{"formula": "clean AlN(10-10)", "case": "Cl atom (in Cl3Si; bonded to Si, and to Al of the surface; Cl-Si 2.14 Å, Cl-surface Al 2.42 Å) of the adsorbed product of the step Si2Cl6 → SiCl3* + SiCl3* (SiCl3 = trichlorosilyl), adsorbed at a surface density of 1.08 × 10¹⁴ per cm²", "xc": "r²SCAN ΔSCF on r²SCAN+rVV10 geometries", "remark": "not checked against measurements; the product may have lower forms", "Cl 2p3/2 binding energy shift relative to Cl bonded to Si in gas-phase Si2Cl6 [eV]": -0.68, "Cl 2p3/2 binding-energy shift excluding final-state relaxation, relative to Cl bound to Si in gaseous Si2Cl6 [eV]": 0.68, "screening contribution to the Cl 2p3/2 binding energy shift with respect to Cl bound to Si in gaseous Si2Cl6 [eV]": -1.36}
{"formula": "hydroxylated m-HfO2(-111) with terminal and bridging OH coverages of 2.3 and 2.3 nm⁻²", "case": "Cl atom (bonded to Hf of the surface) of intact adsorbed SOCl2, adsorbed at a surface density of 0.76 × 10¹⁴ per cm²", "xc": "PBEsol ΔSCF on r²SCAN+rVV10 geometries", "remark": "not checked against measurements; partly dissociated, with a bond stretched by over 18%; at best metastable, as a reacted form is lower", "Cl 2p3/2 binding energy shift relative to Cl bonded to S in gas-phase SOCl2 [eV]": -3.20}
{"formula": "clean TiN(100)", "case": "Cl atom (bonded to Si, and to Ti of the surface; Cl-Si 2.17 Å, Cl-surface Ti 2.71 Å) of intact adsorbed SiMeCl3, adsorbed at a surface density of 0.86 × 10¹⁴ per cm²", "xc": "r²SCAN ΔSCF on r²SCAN+rVV10 geometries", "remark": "not checked against measurements; at best metastable, as a reacted form is lower", "core-level Cl 2p3/2 binding-energy shift (relative to Cl bonded to Si in gaseous SiMeCl3, after adding the adsorbate-free surface's work function) [eV]": -3.39, "initial-state part of the Cl 2p3/2 shift (relative to Cl bonded to Si in gaseous SiMeCl3, after adding the adsorbate-free surface's work function) [eV]": -0.87, "final-state (screening) part of the Cl 2p3/2 shift (relative to Cl bonded to Si in gaseous SiMeCl3, after adding the adsorbate-free surface's work function) [eV]": -2.52}
{"formula": "clean wurtzite ZnO(10-10)", "case": "Cl atom (in ClF2; bonded to 2 F, and to O of the surface) of reacted ClF3 (split into ClF2 (on O and Zn) and F (on Zn)), adsorbed at a surface density of 0.75 × 10¹⁴ per cm²", "xc": "PBEsol ΔSCF on r²SCAN+rVV10 geometries", "remark": "not checked against measurements; other products may be lower; less sure, as electrons probably drifted into a level that the hole pulls down; functionals disagree widely", "Cl 2p3/2 core-level shift with respect to Cl bound to 3 F atoms in gaseous ClF3 [eV]": -4.38}